transition-state theory on rev-vdW-DF2//r2SCAN+rVV10 gives the reaction O-H* + IiPr → O* and (IiPr·H)* (IiPr = 1,3-diisopropylimidazol-2-ylidene) on methylated amorphous SiO₂ with 2.8 Si-CH₃/nm² and 1.4 OH/nm² (model of SiOCH) (1.45 nm² surface unit cell, gas-phase pressure of 10 Pa) (remark: this method missed its lab check on sticking probabilities; no saddle was found; one patch of a glass that a learned potential made; the slab may have a lower form) a log10 of the site-normalised forward rate (s⁻¹) at 250 °C, reverse step neglected of 4.3. transition-state theory on rev-vdW-DF2//r2SCAN+rVV10 gives the reaction HfCl4 → HfCl3* + Cl* at a full inhibitor layer of C6H6 (bound by C6H6 → C6H6*; 2.5 per nm²), less one molecule per cell, on pristine Ru(0001) (1.57 nm² surface unit cell, gas-phase pressure of 10 Pa) (remark: not checked against measurements; no saddle was found; the inhibitors move aside, over an unknown barrier; the products lie above the transition state; with estimated vibrations) a log10 of the site-normalised forward rate (s⁻¹) at 250 °C, reverse step neglected of 4.1.